{"compound": "Hf1 Li8 O6", "space_group": "R-3", "method": "GGA-PBEsol", "formation enthalpy [eV atom⁻¹]": -2.3}
{"compound": "Cu2 Ge1 Hf1 O6", "space_group": "R3", "system": "pressurized to 4 GPa", "method": "SevenNet-l3i5+D3(BJ) (machine-learned potential)", "volume per atom [Å^3/atom]": 10}
{"compound": "O4 Ti1 V1", "space_group": "P-42_1m", "method": "GGA-PBE", "volume per atom [Å^3/atom]": 10}
{"compound": "2H-silver aluminate", "system": "(0001) biaxial strain, ε = +1.5%", "method": "PBE+D3(BJ)", "theoretical lowest direct bandgap [eV]": 2.448}